Within r²SCAN+rVV10, the reaction Zn-O + H2O → Zn-OH + H-O of one molecule with one Zn-O bond in InGaZnO₄ (amorphous) (at one 2.05 Å bond picked for a low transition state, with the attacked Zn bonded to 4 O, and the leaving O to 2 Ga and 2 Zn at angles of 99°, 113° and 126° to the bond, with the molecule beside it, before it reacts) (remark: a learned potential made the glass; other bonds change too) is found to have a Bader charge on Zn at the site of attack of 1.36 e, a Bader charge on the leaving O atom of -1.29 e, a net atomic charge of the molecule's O from Bader analysis of -1.34 e and a Bader charge on the transferred H atom of 0.66 e.